Computed values

Crystal  Space group  System  Method  Result
W₃MoSe₈  #44  +0.5% equibiaxial strain in (001)  PBE+D3(BJ)  hole effective mass (harmonic mean over directions) 0.872 mₑ; E_strain 0.349 meV atom⁻¹; direction-averaged in-plane stress σip (positive for tension) 0.669 GPa
WSSe  #160  -  PBE+D3(BJ)  crystal density 8.819 g/cc; average nearest-neighbor distance 2.452 angstrom; a-axis length 3.220 angstrom; cell length c 18.55 angstrom; average nearest-neighbor distance at the 6-coordinate W site 2.472 angstrom
Zr (zirconium)  #72  -  PBEsol  DOS near EF (about ±0.2 eV) 1.047 states/eV per atom; E − E_bcc -53.83 meV atom⁻¹
delafossite CuInO2  R-3m  -  r2SCAN  calculated energy band gap 0.67 eV